Formula  Case  Method  Remark  Result
encounter complex in the gas-phase protolytic reaction of TiCl4 with CH3OH yielding Ti(CH3O)Cl3 and HCl  S = 0  ωB97X-D3(BJ)  -  Ti-Cl distance (bond that the reaction breaks) 2.21 Å; Ti-Cl Mayer bond order (bond that the reaction breaks) 1.07; H-O distance (bond that the reaction breaks) 0.97 Å; H-O Mayer bond order (bond that the reaction breaks) 0.94; Ti-O distance (bond that the reaction forms) 2.23 Å; Ti-O Mayer bond order (bond that the reaction forms) 0.31
the gas-phase dissociative ionization e⁻ + TaCl5(OH2) → TaCl4(OH2)⁺ + Cl + 2 e⁻  -  B2GP-PLYP-D3(BJ)//ωB97X-D3(BJ)  not checked against measurements  thermochemical threshold energy at 0 K 10.45 eV
layered hexagonal (held flat) GaN with Ca on 16.7% of the cation sites and Si on 16.7% of the cation sites  stress-free, one quasi-random Ga32Ca8Si8N48 cell  GGA-PBEsol  not checked against measurements  lattice constant a 3.405 Å; lattice constant c 4.605 Å
a rearranged form of bare β-Si3N4(0001), after replacing 1.3 N per nm² by 3 Cl each  1.50 nm² cell  rev-vdW-DF2//r²SCAN+rVV10  a rebuilt layer, which a real surface needn't reach  shift of the vacuum level from the unmodified surface (against the potential deep in the slab) 0.25 eV
Zn at the coincidence interface of Cu(111) with β-Si3N4(0001)  one solute atom per 0.50 nm², matched at 9:1 surface cells, rotated by 0°, Si3N4 strained by -0.3% and -0.3%  r²SCAN  not checked against measurements; an idealized interface, with no sites tried inside the Si3N4; the conductor would break within itself first; the fracture surfaces are metastable; includes a transfer of charge that parted faces wouldn't have  free-surface segregation energy from a substitutional site in bulk Cu (negative if bound) (solute on the Si3N4 fracture surface) 0.01 eV
adsorbate-free Si0.5Ge0.5(001)-(2×1) with its in-plane lattice constrained to that of Si (−2.0%)  reaction SiH2Cl2(g) → SiHCl2* + H* (dissociative adsorption; SiHCl2 goes to the Si atom and H to the Ge atom) at the two atoms of one dimer (bare Si and bare Ge), 2.36 nm² slab cell  transition-state theory on rev-vdW-DF2//r²SCAN+rVV10  r2SCAN+rVV10 missed its lab check on barriers; one random arrangement of the alloy  log10 of the rate constant of crossing the barrier in s⁻¹ (from the adsorbed state, 800 °C) 9.7; log10 of the rate constant of crossing the barrier in s⁻¹ (from the adsorbed state, 1000 °C) 10.1
gaseous AsHBr2⁻  doublet, anion of: dibromoarsine  ωB97X-D3(BJ)  -  zero-point energy 0.220 eV
perovskite-structured BaTiO3 with 1 vacancy on the Ba sublattice and 1 on the O sublattice per 8 f.u.  clamped single-domain crystal at 0 K, lowest-energy atomic arrangement found, optimized at zero stress, space group Cm, referred to pseudocubic axes a ≤ b ≤ c  r²SCAN+rVV10 with PBEsol's Born charges and ε∞  this method missed its lab check; the cell is polar, so this may be a frozen ferroelectric's response  lowest principal static permittivity 20.5; middle principal static permittivity 65.9; highest principal static permittivity 88.7
clean NiSi(010) surface (indexed in Pnma with b as the shortest axis)  surface Si atom (bonded to 4 Ni and Si, and to Cl of the adsorbate; 0.1 Å above the adsorbate-free surface's top heavy atom) beside reacted BCl3 (split into BCl2 (on Ni and Si) and Cl (on Si)), adsorbed at a surface density of 0.89 × 10¹⁴ per cm²  r²SCAN+rVV10  the thin slab distorts; the surface is metastable, as it has a lower form; other products may be lower  shortest bond length Si-Ni 2.29 Å; longest bond length Si-Ni 2.40 Å; bond length Si-Si 2.52 Å; bond length Si-Cl (to the adsorbate) 2.10 Å
gas-phase EI fragmentation FCN + e⁻ → [CF]⁺ + N + 2e⁻  parent molecule: cyanogen fluoride  CCSD(T)//ωB97X-D3(BJ)  -  thermochemical threshold energy at 0 K 16.20 eV
gas-phase dissociation SiH2(NsBu2)⁻ → SiH2 + NsBu2⁻  -  ωB97M-V//ωB97X-D3(BJ)  not checked against measurements  dissociation energy at 0 K 3.19 eV
short-circuited metal-insulator-metal stack (metal: Al(111), insulator: wurtzite Al0.67Sc0.33N(0001))  single-domain ordered-alloy slab with 6 cation planes, minority cations forming zigzag chains, fcc aluminum strained to fit the slab, atomically abrupt interfaces  r²SCAN+rVV10  this method missed its lab check; the film is so thin that its interfaces distort its middle; an electrode reconstructed; includes any change in the interface's bonding  change in the electron barrier on polarization switching (pointing away from the electrode minus toward it) -0.20 eV; change in the electron barrier on polarization switching (pointing away from the electrode minus toward it, scaled to a thick film) -0.20 eV; effective screening length -0.008 Å
free-standing (011) slab of monoclinic (P21/c) ZrO2 with 7 cation layers  pristine surface  r²SCAN+rVV10  not checked against measurements  mean bond length of O bound to 2 cations (at the face with the higher vacuum level) 2.00 Å; mean Bader charge of O bound to 2 cations (at the face with the higher vacuum level) -1.25 e; mean bond length of O bound to 3 cations (at the face with the higher vacuum level) 2.21 Å; mean Bader charge of O bound to 3 cations (at the face with the higher vacuum level) -1.33 e
hcp Ru(11-20) with one adsorbed C atom per cell  80 Å² surface cell  PBEsol + Boltzmann transport  the same calculation in r2SCAN missed its lab check  diffuseness 1 - p of electron scattering (share of drift momentum lost, 0 if specular) 0.708; added resistivity times thickness per surface of a thick film (averaged over current directions) 5.48 μΩ cm nm; added resistivity times thickness per surface of a thick film (current along [0001]) 2.90 μΩ cm nm; added resistivity times thickness per surface of a thick film (current along [1-100]) 8.06 μΩ cm nm; diffuse-scattering cross-section per defect 7.3 Å²; rise in resistivity times thickness over the clean surface's, scaled to one defect per nm² 0.56 μΩ cm nm
tantalum substituted on the zirconium site at the 180° domain wall on (010) in ferroelectric Pca2_1 ZrO2  locally Pbca boundary, tetragonal motif reversed, polar layers not offset, defect with charge +1 at (0, 0, 0) in the paraelectric parent cell, 54 Å² of boundary per defect, boundary motion via O ions crossing the metal-atom plane  r²SCAN+rVV10  not checked against measurements  barrier for the same area of wall without the defect 0.656 eV
free pair of neutral cobalt and cadmium atoms  lowest-energy state found, with respect to the isolated atoms  scalar-relativistic MP2  not checked against measurements  interaction energy (1.6 Å apart) 11.15 eV; interaction energy (1.8 Å apart) 4.340 eV; interaction energy (2 Å apart) 1.424 eV; interaction energy (2.2 Å apart) 0.242 eV; interaction energy (2.4 Å apart) -0.163 eV